- gamma-BiB3O6 in #14: r²SCAN hole mass (at 15° from [10−1]) 2.3 m_e, hole mass (at 14° from [101]) 2.8 m_e, hole mass (along b) 3.1 m_e
- C19H14NP in #2: r2SCAN+rVV10 electrons per atom (filled shells, C 2p) 2.9, band centre from the valence band top (filled shells, C 2p) -4.74 eV, electrons per atom (filled shells, H 1s) 0.7, band centre from the valence band top (filled shells, H 1s) -5.82 eV, electrons per atom (filled shells, P 3p) 2.8, band centre from the valence band top (filled shells, P 3p) -2.75 eV